Computed values

When a random O atom in amorphous In-Zn oxide (In:Zn = 2:1) (defect-free) is calculated with r2SCAN with half a core hole (remark: such values missed their lab check; a learned potential made the glass), the site-averaged O K-edge XANES onset energy (64 sites, 0.25 Mb cross-section criterion, 1 eV broadening, energy scale aligned with the measured ZnO peak) is 531.40 eV, the 64-site minimum of the O K-shell photoabsorption threshold E$_{th}$ (0.25 Mb crossing, 1 eV smearing, calibrated to the experimental ZnO peak position) is 530.70 eV, the highest O K-edge XAS onset energy among 64 sites (at a cross section of 0.25 Mb, broadened by 1 eV, aligned to the experimental ZnO peak) is 532.73 eV, the standard deviation (1σ) of the O K-edge absorption onset over 64 sites is 0.35 eV, the O K-edge absorption onset averaged over the 4 sites bonded to 2 In and 1 Zn (0.25 Mb threshold, 1 eV broadening, calibrated to the measured ZnO peak) is 530.90 eV and the O K-edge absorption onset averaged over the 9 sites bonded to 2 In and 2 Zn (0.25 Mb threshold, 1 eV broadening, calibrated to the measured ZnO peak) is 531.48 eV.
We ran r2SCAN with a full core hole on an O atom (neighbours Ga at 1.75 Å (which has 3 O), Zn at 1.98 Å (5 O), Zn at 2.01 Å (4 O); 3.06 Å from the defect) at an O vacancy (charge +2; the missing O was bonded to 2 Ga and 1 Zn; nearest metals Ga at 2.3 Å, Ga at 2.8 Å, Zn at 3.4 Å and In at 4.0 Å) in amorphous InGaZnO$_{4}$ with a low mass density of 5.24 g cm⁻³ (1 eV broadening, energy scale calibrated to ZnO's measured peak) (remark: such values missed their lab check; a learned potential made the glass) and found that its O K-edge onset energy (σ = 0.25 Mb) is 530.27 eV, its normalized first moment of the O K-edge XAS spectrum over 528–548 eV is 538.38 eV, its oxygen K-edge absorption peak energy (1st of 4 peaks) is 530.8 eV, its energy of the 2nd of 4 peaks in the O K-edge XANES is 534.1 eV, its oxygen K-edge NEXAFS peak position (3rd peak out of 4) is 536.5 eV and its energy of the 4th of 4 peaks in the oxygen K-edge X-ray absorption spectrum is 539.0 eV.